Compound & Symmetry & Case & Theory & Remark & Result \\
\hline
cubic Au & Fm3̄m & off-center substitutional O at the Au site & r²SCAN + defect scattering theory & - & dilute-limit defect resistivity per at.% 7.78 μΩ cm per at.% \\
Al2Sc & Fd-3m & interstitial N & LAK + defect scattering theory & not checked against measurements & dilute-limit defect resistivity per at.% 24.7 μΩ cm per at.% \\
hexagonal NbSi₂ & P6₂22 & Cu_{Nb} defect & LAK + defect scattering theory & not checked against measurements & Δρ0,avg/c in the dilute limit 84.9 μΩ cm per at.% \\
orthorhombic TiSi₂ & Fddd & Ga_{Si} defect, a < b < c & r²SCAN + defect scattering theory & not checked against measurements & Δρ0,avg/c in the dilute limit 2.39 μΩ cm per at.%; residual resistivity increase per at.% of defects along [100], dilute limit 2.25 μΩ cm per at.%; residual resistivity increase per at.% of defects along [010], dilute limit 2.35 μΩ cm per at.%; specific residual resistivity along the c axis (dilute limit) 2.56 μΩ cm per at.% \\
Ru2Al3 & I4/mmm & Cl on Al's site, the 4e Al site & r²SCAN + defect scattering theory & not checked against measurements & Δρ0,avg/c in the dilute limit 29.0 μΩ cm per at.%; residual resistivity increase per at.% of defects along [100], dilute limit 15.0 μΩ cm per at.%; specific residual resistivity along the c axis (dilute limit) 57.2 μΩ cm per at.% \\
tetragonal MoSi₂ & I4/mmm & B_{Si} defect & PBEsol + defect scattering theory & not checked against measurements; only the initial slope, as a whole at.% may add far less; may not be converged with the cell's size & Δρ0,avg/c in the dilute limit 11.7 μΩ cm per at.% \\
tetragonal W₅Si₃ & I4/mcm & off-center substitutional O at the W site, Wyckoff position 4b (W) & LAK + defect scattering theory & not checked against measurements; spin-orbit coupling would change it & Δρ0,avg/c in the dilute limit 58.9 μΩ cm per at.% \\
orthorhombic Rh₂Si & Pnma & Oᵢ defect & PBEsol + defect scattering theory & not checked against measurements & Δρ0,avg/c in the dilute limit 47.3 μΩ cm per at.% \\
ZrSi & Cmcm & C on Si's site & PBEsol + defect scattering theory & not checked against measurements & Δρ0,avg/c in the dilute limit 6.77 μΩ cm per at.% \\
cubic CoSi₂ & Fm3̄m & Sn_{Co} defect & RPBE + defect scattering theory & not checked against measurements & dilute-limit defect resistivity per at.% 4.97 μΩ cm per at.% \\
cubic Nb & Im3̄m & Ti_{Nb} defect & LAK + defect scattering theory & - & dilute-limit defect resistivity per at.% 1.12 μΩ cm per at.% \\
hexagonal VSi₂ & P6₂22 & C_{Si} defect & RPBE + defect scattering theory & not checked against measurements; only the initial slope, as a whole at.% may add far less & Δρ0,avg/c in the dilute limit 14.0 μΩ cm per at.% \\